MnP-type NiSi (No. 62), (100) facet, 15.3 Å film
functional: PBEsol
mean NN distance: 2.262 Å
slab thickness d between the centres of the outermost atoms: 14.38 Å
shortest nearest-neighbor distance: 2.220 Å

B8 MgTe, (10-10) facet, 11.0 Å film
functional: PBE
mean NN distance: 2.943 Å
slab thickness d between the centres of the outermost atoms: 9.867 Å
shortest nearest-neighbor distance: 2.918 Å

γ-P3N5, (100) facet, 5.2 Å film
functional: r2SCAN
mean NN distance: 1.563 Å
slab thickness d between the centres of the outermost atoms: 5.329 Å
shortest nearest-neighbor distance: 1.528 Å

sphalerite ZnTe, (110) facet, 17.3 Å film
functional: PBEsol
mean NN distance: 2.601 Å
slab thickness d between the centres of the outermost atoms: 15.41 Å
shortest nearest-neighbor distance: 2.572 Å

GaB2N2As (No. 8), (010) facet, 7.5 Å film
functional: LDA
mean NN distance: 1.668 Å
slab thickness d between the centres of the outermost atoms: 6.930 Å
shortest nearest-neighbor distance: 1.432 Å

WGeSi (No. 107), (100) facet, 8.2 Å film
functional: PBE
mean NN distance: 2.598 Å
slab thickness d between the centres of the outermost atoms: 6.779 Å
shortest nearest-neighbor distance: 2.521 Å

WMoSi4 (No. 12), (100) facet, 15.7 Å film
functional: PBEsol
mean NN distance: 2.560 Å
slab thickness d between the centres of the outermost atoms: 14.16 Å
shortest nearest-neighbor distance: 2.511 Å

Au, (311)-oriented slab, about 9 Å thick, with Pt for the outermost Au
functional: PBEsol
mean NN distance: 2.732 Å
distance between the outermost atomic planes: 6.871 Å
separation between a replacement atom and the closest atom in the rest of the thin film: 2.684 Å

AuIn4 (No. 12), (100) facet, 6.0 Å film
functional: PBEsol
mean NN distance: 2.841 Å
slab thickness d between the centres of the outermost atoms: 4.688 Å
shortest nearest-neighbor distance: 2.719 Å

hcp Zr, (11-20) facet, 11.1 Å film
functional: PBEsol
mean NN distance: 3.033 Å
slab thickness d between the centres of the outermost atoms: 9.257 Å
shortest nearest-neighbor distance: 2.996 Å

FeTeS (No. 31), (100) facet, 9.0 Å film
functional: PBEsol
remark: doubtful
mean NN distance: 2.236 Å
slab thickness d between the centres of the outermost atoms: 7.571 Å
shortest nearest-neighbor distance: 2.083 Å

YSc2InN4 (No. 12), (010) facet, 6.6 Å film
functional: PBEsol
mean NN distance: 2.109 Å
slab thickness d between the centres of the outermost atoms: 5.156 Å
shortest nearest-neighbor distance: 2.060 Å